[PBEsol] Si: the Si(001) surface with 1 B, 2 Cl and 3 Si added, structure f34f25: E − E_start = -0.38 eV
[PBEsol] HfO2: monoclinic HfO2 with 2 N and 1 Si added, and 1 Hf and 1 O removed, structure 1bfe57: E − E_start = -0.65 eV